crystal, space group, theory, result
Te₃Br, P-1, r2SCAN+rVV10, field gradient Vzz (Br) -21.2 ×10²¹ V/m²; field gradient's asymmetry (Br) 0.14; quadrupole coupling size (Br) 159 MHz; highest NQR line (Br) 79.5 MHz
Hg₂HF₅, Cmcm, r²SCAN, field gradient Vzz (H) 0.84 ×10²¹ V/m²; field gradient's asymmetry (H) 0.17; quadrupole coupling size (H) 0.058 MHz; highest NQR line (H) 0.046 MHz